Calculated properties

formula	case	method	Bader charge of Bi [e]	Hirshfeld moment of Bi [μB]	net spin moment [μB]	shortest Bi-C distance [Å]
lone bismuth adatom on suspended monolayer graphene with a carbon monovacancy	where the atom settles on the sheet	r2SCAN+rVV10	1.06	0.02	1	2.18